With DD-PBE0 on HSE06 geometries, we obtain for a pair made of an interstitial H atom and Sn at the Hf position in monoclinic HfO2 in P21/c (charge 0, spin 1/2, about C1 symmetry, nucleus: O with 3 Hf at 2.12 to 2.20 Å and 1 Sn at 2.24 Å, 2.24 Å from the atom with the most spin) (remark: this charge is never the stable one) an isotropic ¹⁷O hyperfine coupling a of -104 MHz, an axial ¹⁷O hyperfine coupling b (A∥ = a + 2b) of -13.2 MHz, a quadrupole coupling eQVzz/h of ¹⁷O of -1.10 MHz and a net spin on the atom (in its Voronoi cell) of 0.097 electrons.
Calculations on Mg at the Al position in corundum (Al2O3) (charge +1, spin 1, about C1 symmetry, nucleus: O with 3 Al at 1.87 to 2.05 Å and 1 Mg at 2.36 Å, with the most spin) with r²SCAN on HSE06 geometries (remark: in a test radical the isotropic part was over 25% off the all-electron value) yield an isotropic ¹⁷O hyperfine coupling a of -40.0 MHz and an axial ¹⁷O hyperfine coupling b (A∥ = a + 2b) of -47.7 MHz.
With DD-PBE0 on HSE06 geometries, we obtain for a pair made of P at the Si position and B at the Si position in quartz (SiO2) in P3221 (charge +1, spin 1/2, about C1 symmetry, nucleus: O with 2 Si at 1.59 to 1.62 Å, 2.64 Å from the atom with the most spin) an isotropic ¹⁷O hyperfine coupling a of -3.53 MHz, an axial ¹⁷O hyperfine coupling b (A∥ = a + 2b) of -4.36 MHz, a quadrupole coupling eQVzz/h of ¹⁷O of -5.85 MHz and a net spin on the atom (in its Voronoi cell) of 0.021 electrons.
Calculations on an interstitial C atom in monoclinic ZrO2 (charge +3, spin 1/2, about C1 symmetry, nucleus: O with 4 Zr at 2.10 to 2.32 Å, 2.48 Å from the atom with the most spin) with r²SCAN on HSE06 geometries (remark: this charge is never the stable one; in a test radical the isotropic part was over 25% off the all-electron value) yield an isotropic ¹⁷O hyperfine coupling a of -21.2 MHz and an axial ¹⁷O hyperfine coupling b (A∥ = a + 2b) of -5.99 MHz.